DFT results

[r2SCAN+rVV10] KHf2Se4 (Pnma): compression modulus = 62 GPa